Computed values

We ran r2SCAN+rVV10 on the monoclinic AuInCl6(2 0 -1) surface (space group C2) and found that its specific surface energy is 0.25 J/m².
When SnO containing 10^16.3 Tl atoms/cm³, grown at 400 °C and anion richness 1 (0 = anion-poor, 1 = anion-rich) is calculated with VASP (PBEsol with hybrid band edges), the log10 hole carrier concentration (cm-3) is 16.45 and the chemical-potential supersaturation is -0.393 eV.
When the cubic YRhSb(1 0 0) surface (space group F-43m) is calculated with r2SCAN meta-GGA, the electron work function is 3.75 eV.
We ran HSE06 momentum matrix elements and transition energies on Zn-doped Al14Ga22N36 and found that its coefficient of radiative electron capture is 1.18 10⁻¹³ cm³/s.
We ran VASP (mBJ) on GaSb at −1.2% strain and found that its band-to-band radiative recombination coefficient B is 1.47 10⁻¹⁰ cm³/s, its log10 of the direct electron Auger coefficient C_n is -31.29 cm⁶/s and its energy of the lowest X or L valley above the Γ valley is 0.0794 eV.
When tetragonal Al2CO (space group P-4m2) is calculated with HSE06+D3, the total magnetic moment per atom is 0.00 μ_B/atom.
We ran VASP (PBEsol with hybrid band edges) on niobium-doped WS2 with a dopant concentration of 10^19.7 cm⁻³, annealed at 650 °C after growth at 675 °C, an anion share of 0.6 and a hydrogen partial pressure of 10^−0.5 bar (remark: hydrogen from H2 or its compound with the anion, whichever gives it the lower chemical potential; an upper limit) and found that its common logarithm of the compensating charge per cubic centimetre is 12.
We ran r2SCAN+rVV10 on the cubic InPb3(1 0 0) surface (space group Pm-3m) and found that its specific surface energy is 0.49 J/m².
We ran r2SCAN+rVV10 on hexagonal LaPdSb (space group P6_3mc) and found that its calculated density is 8.09 g/cm³, its energy relative to the most stable decomposition products is -96 meV/atom, its cohesion energy is 5.09 eV per atom and its total DOS at the Fermi energy is 0.13 per eV per atom.
When the cubic Ca6InAsO2(1 1 0) surface (space group Fm-3m) (another termination) is calculated with r2SCAN meta-GGA, the specific surface energy is 1.22 J/m².
We ran our DFT code (PBEsol) on Al2O3: α-Al2O3 with 1 C and 1 N added, and 1 Al and 2 O removed, structure bc6945 and found that its energy relative to the starting structure is -1.14 eV.
When N on O's site in Na4SiO4 (space group P-1) is calculated with r2SCAN, against HSE06's band edges, the donor ionisation energy (E_C − E_D) is 3.84 eV, the height of the impurity acceptor level above the valence-band edge is 3.19 eV and the trap depth of the deepest defect level, relative to the nearest band edge is 1.84 eV.
When ZnSe containing 10^15.9 Li atoms/cm³, grown at 700 °C and anion richness 1 (0 = anion-poor, 1 = anion-rich) is calculated with our DFT code (r2SCAN), the log10 hole carrier concentration (cm-3) is 17.02, the acceptor ionisation energy is 0.0820 eV, the common logarithm of the compensating charge per cubic centimetre is 13.11 and the chemical-potential supersaturation is -1.21 eV.
When the (0001) surface of CsIrPtGe3 (space group P3m1) is calculated with r2SCAN+rVV10, the specific surface energy is 0.50 J/m².
We ran VASP (PBEsol) on ZnTe doped to 10^17.62 cm⁻³ with phosphorus and grown at 1000 °C in 10^0 bar of hydrogen with the anion chemical potential a fraction 0.31 of the way from the anion-poor to the anion-rich limit (remark: in holes, at the solubility limit) and found that its log₁₀(doping limit/cm⁻³) is 20.28.
We ran PBEsol (on a learned potential's structures, which DFT didn't relax again where its forces were small, with any size correction from that potential's own relaxations) on monoclinic CaCo2O4 (space group P2_1/m) (ion: Ca, by: vacancy, directions: 1) and found that its E_m(V_Ca) is 0.40 eV.
We ran VASP (PBEsol with hybrid band edges) on 30% WS2-alloyed WSe2:Ta (N_Ta = 10^18 cm⁻³, T_growth = 600 °C, anion share = 0.7) (remark: in holes, at the solubility limit) and found that its log₁₀(doping limit/cm⁻³) is 19.74.
We ran r2SCAN meta-GGA on tetragonal Mg6Rh4Pt2Al (space group I4/mmm) and found that its total magnetic moment per atom is 0.00 μ_B/atom.
We ran our DFT code (PBEsol) on Si: the Si(001) surface with 1 N, 2 O and 2 H added, structure 219e4c and found that its energy relative to the starting structure is -3.94 eV.
When orthorhombic PaSi (space group Cmcm) is calculated with r2SCAN meta-GGA, the calculated density is 10.10 g/cm³, the energy relative to the most stable decomposition products is 42 meV/atom, the cohesion energy is 5.98 eV per atom and the total DOS at the Fermi energy is 1.56 per eV per atom.
When Li–O in Al3Ga33N36 is calculated with HSE06 configuration-coordinate curves (equal parabolas), with PBE+U band edges corrected to HSE06, the activation energy for hole capture is 0.140 eV.
When monoclinic CuMnO2 (space group C2/m) is calculated with r2SCAN+U, the calculated density is 5.40 g/cm³ and the energy relative to the most stable decomposition products is -20 meV/atom. Measurements on CuMnO2 (C2/m) find a density of 5.3 g/cm³ (crednerite).
We ran our DFT code (r2SCAN) on Ge grown at 575 °C and doped with Ga to 10^19.9 cm⁻³ (remark: in holes, at the solubility limit) and found that its log₁₀(doping limit/cm⁻³) is 20.73.
We ran r2SCAN meta-GGA on tetragonal BaSc2Cu3 (space group I4/mmm) and found that its calculated density is 4.50 g/cm³, its energy relative to the most stable decomposition products is 170 meV/atom, its cohesion energy is 3.67 eV per atom and its total DOS at the Fermi energy is 0.90 per eV per atom.